{"formula": "CdCsAs", "sg": "#129", "xc": "r²SCAN+rVV10", "mean electron effective mass [electron masses]": 0.25}